Crystal & Symmetry & System & Theory & Remark & Formation energy [eV] \\
\hline
Pt$_{4}$ScCa$_{2}$Si$_{3}$ & C222 & neutral vacant calcium site (Va$_{\mathrm{Ca}}$), 30-atom supercell, elemental reference states & MS0 & doubtful: it includes the strain energy of another functional's geometry & 3.23 \\